With PBEsol+U, we obtain for LiMg6CrO8 (P4/mmm) a net magnetic moment of 0.19 μB/atom.